Simulation summary

We ran r2SCAN on Co1 Ir2 La8 (C2/m) and found that its interband ε2 (3 eV) is 9.6 and its interband ε2 (5 eV) is 6.0.

We ran r2SCAN+rVV10 on C24H22Br6N4O2Pt (P-1) and found that its gap slope with pressure is 11.3 meV/GPa, its calculated gap slope with log volume is -0.17 eV, its calculated least direct gap slope with log volume is 0.13 eV and its hydrostatic bulk modulus is 14.6 GPa.

When I1 K2 Lu1 O6 (Fm-3m) is calculated with r2SCAN+SOC, the valence split off energy is 0.019 eV, the valence spin splitting is 0.00 meV, the valence spin splitting coefficient α is 0.00 eV Å, the conduction spin splitting is 0.00 meV and the conduction spin splitting coefficient α is 0.00 eV Å.

When Sc2Mo (C2/m) is calculated with r2SCAN, the calculated band gap is 0.00 eV.

When C7H5CuN6S (P2_1/c) is calculated with r2SCAN+rVV10, the electrons per atom (filled shells, Cu 3d) is 9.7, the band centre from the valence band top (filled shells, Cu 3d) is -1.10 eV, the electrons per atom (filled shells, C 2p) is 2.3, the band centre from the valence band top (filled shells, C 2p) is -6.49 eV, the electrons per atom (filled shells, N 2p) is 3.1 and the band centre from the valence band top (filled shells, N 2p) is -5.68 eV.

We ran r2SCAN on Al1 Au4 Zn5 (C2/m) and found that its mean Bader charge (Au) is -0.98 e, its mean Bader charge (Zn) is 0.44 e and its mean Bader charge (Al) is 1.73 e.

When Cr4 Ir5 Rh4 (I4/m) is calculated with r2SCAN, the states at the Fermi level is 0.71 per eV per atom.

When Ag1 Ni1 O6 Pu1 (P-31c) is calculated with r2SCAN+U, the magnetisation is 0.11 T and the spin polarisation at Fermi level is -16 %.

We ran r2SCAN on Pd3 Pt4 Sn1 (Pmma) and found that its interband ε2 (3 eV) is 11 and its interband ε2 (5 eV) is 5.9.

When Cu1 Ti1 Zn2 (P4/mmm) is calculated with r2SCAN, the plasma frequency is 5.38 eV, the rms Fermi velocity is 6.38 ×10⁵ m/s, the resistivity times mean free path is 11.5 ×10⁻¹⁶ Ω m², the lowest plasma frequency is 4.16 eV, the highest plasma frequency is 5.90 eV and the resistivity times mean free path along best axis is 9.72 ×10⁻¹⁶ Ω m².

We ran r2SCAN on ScMn4Ga8 (I4/mmm) and found that its magnetisation is 0.60 T and its spin polarisation at Fermi level is -37 %.

We ran r2SCAN+rVV10 on BiIrCl6 (C2) and found that its calculated band gap is 1.94 eV.

We ran r2SCAN+rVV10 on Ca6 Pt1 Te2 (P-62m) and found that its mean Bader charge (Ca) is 1.24 e, its mean Bader charge (Pt) is -3.78 e and its mean Bader charge (Te) is -1.84 e.

When Te1 Zr5 (C2/m) is calculated with r2SCAN, the volume is 22.9 Å³ per atom.

We ran r2SCAN on Fe2Ni5Pd2 (C2/m) and found that its elastic constant (C11) is 269 GPa, its elastic constant (C12) is 172 GPa, its elastic constant (C13) is 157 GPa, its elastic constant (C22) is 261 GPa, its elastic constant (C23) is 170 GPa and its elastic constant (C33) is 265 GPa.

We ran r2SCAN on the 99Ru Mössbauer spectrum of NbRu2Cu (P4/mmm) and found that its isomer shift against Ru metal (Ru) is -0.08 mm/s, its quadrupole coupling (Ru) is -0.37 mm/s, its field gradient Vzz (Ru) is -4.72 ×10²¹ V/m² and its field gradient's asymmetry (Ru) is 0.84.